Simulation summary

crystal, space group, functional, E_f [eV atom⁻¹]
GdIrGa5, "P4/mmm, no. 123", r2SCAN, -0.6